bilayer of GaSe-type GaInSe2 (Se-In-Ga-Se from the bottom) on ZrSe2 in AbC AbbA stacking, sites lettered from the bottom, anions in capitals, strained to a common lattice; r2SCAN+rVV10 (remark: not checked against measurements); valence band maximum relative to the vacuum above (at Γ): -5.771 eV; share of the valence band maximum on layer 1 from the bottom: 97 %; share of the valence band maximum on layer 2 from the bottom: 3 %; conduction band minimum relative to the vacuum above (at M): -4.817 eV; share of the conduction band minimum on layer 1 from the bottom: 99 %; share of the conduction band minimum on layer 2 from the bottom: 1 %
bilayer of ZrSSe (S-Zr-Se from the bottom) on SnSe₂ in AbC AcB stacking, sites lettered from the bottom, anions in capitals, strained to a common lattice; optB86b-vdW (remark: not checked against measurements); valence band maximum relative to the vacuum above: -6.028 eV; conduction band minimum relative to the vacuum above: -5.441 eV
bilayer of GaSe-type GaInS2 (S-Ga-In-S from the bottom) on ZrS2 in AbC AbbA stacking, sites lettered from the bottom, anions in capitals, strained to a common lattice; HSE06 on r2SCAN+rVV10 geometries (remark: not checked against measurements); valence band maximum relative to the vacuum above (at 0.21 of the way from Γ to K): -7.072 eV; share of the valence band maximum on layer 1 from the bottom: 12 %; share of the valence band maximum on layer 2 from the bottom: 88 %; conduction band minimum relative to the vacuum above (at M): -5.531 eV; share of the conduction band minimum on layer 1 from the bottom: 99 %; share of the conduction band minimum on layer 2 from the bottom: 1 %
AbC BcA-stacked PtSSe/ZrS₂ heterobilayer with PtSSe on top, ordered S-Pt-Se from the bottom, sites lettered from the bottom, anions in capitals, strained to a common lattice; HSE06 on r2SCAN+rVV10 geometries (remark: not checked against measurements); valence band maximum relative to the vacuum above (at 0.25 of the way from Γ to K): -5.995 eV; share of the valence band maximum on layer 1 from the bottom: 20 %; share of the valence band maximum on layer 2 from the bottom: 80 %; conduction band minimum relative to the vacuum above (at M): -4.396 eV; share of the conduction band minimum on layer 1 from the bottom: 99 %; share of the conduction band minimum on layer 2 from the bottom: 1 %
6-layer stack of WSe₂ in AbA BcB CaC AbA CaC BcB stacking, sites lettered from the bottom, anions in capitals; optB86b-vdW (remark: not checked against measurements); valence band maximum relative to the vacuum above: -4.978 eV; conduction band minimum relative to the vacuum above: -3.934 eV
bilayer WSSe with the S–S interface (Se–W–S/S–W–Se) and AbA BcB stacking, under a vertical pressure of 2 GPa, sites lettered from the bottom, anions in capitals; HSE06 on r2SCAN+rVV10 geometries (remark: not checked against measurements); valence band maximum relative to the vacuum above (at Γ): -4.817 eV; share of the valence band maximum on layer 1 from the bottom: 47 %; share of the valence band maximum on layer 2 from the bottom: 53 %; conduction band minimum relative to the vacuum above (at K): -3.378 eV; share of the conduction band minimum on layer 1 from the bottom: 100 %; share of the conduction band minimum on layer 2 from the bottom: 0.00 %
single GaSe-type InS layer on a single SnSe₂ layer in antiparallel orientation and AbC AccA registry, sites lettered from the bottom, anions in capitals, strained to a common lattice; DFT (LDA) (remark: not checked against measurements); valence band maximum relative to the vacuum above: -6.146 eV; conduction band minimum relative to the vacuum above: -5.432 eV
an SnS-type monolayer of SiGeSe2 (Si and Se above, Ge and Se below), relaxed from a polar start; DFT (LDA) (remark: not checked against measurements; another form is lower than the polar one); valence band maximum relative to the vacuum above: -4.381 eV; conduction band minimum relative to the vacuum above: -3.817 eV